According to HSE06-D3(BJ)//r²SCAN+rVV10, the reaction Ga-O-H* + GaMe3 → Ga-O-GaMe2* + CH4 (next cycle's ligand exchange; following O-H* + GaMe3 → O-GaMe2* + CH4 and then O-GaMe2* + H2O → O-GaMe(OH)* + CH4 and then O-GaMe(OH)* + H2O → O-Ga(OH)2* + CH4; the grafted Ga is bonded to one O and one OH of the surface) on OH-terminated α-cristobalite SiO2(101) with 4.9 OH nm⁻² as single silanols (1.63 nm² cell) (remark: r2SCAN+rVV10 missed its lab check on barriers; a higher saddle may lie on the way; a lower path may exist; the starting surface has a lower form) has an activation energy from the adsorbed state of 1.09 eV, a transition state energy ETS referenced to the non-interacting reactants of 0.16 eV and a ΔE‡_rev (adsorbed products → TS) of 1.52 eV.